HSE06 gives Sn$_{2}$CdHgS$_{4}$ [P2/m] (remark: doubtful: it includes the strain energy of another functional's geometry) an E$_{f}$ of -0.23 eV/atom.
PBEsol gives MnPb3S2Te2 [R-3m] an E$_{f}$ of -0.32 eV/atom.